TiCr2Se4 (space group #12)
functional: PBEsol
calculated band gap: 0.00 eV

BiNi3 (space group #221)
functional: PBEsol+DMFT
calculated band gap: 0.00 eV

Hf2CSe (space group #160)
functional: MVS
calculated band gap: 0.00 eV

CuAlPd2 (space group #123), 1 + 1 superlattice
functional: r2SCAN
calculated band gap: 0.00 eV